Calculated properties

1. SiSn (space group Cm): r2SCAN unit cell dimension a 7.372 Å, b 4.258 Å, c 17.50 Å